{"compound": "InScN₂", "space_group": "P3m1, No. 156", "system": "-3% uniaxial strain along [1-100]", "method": "PET-OMat-S (machine-learned potential)", "volume [A^3/atom]": 15.1}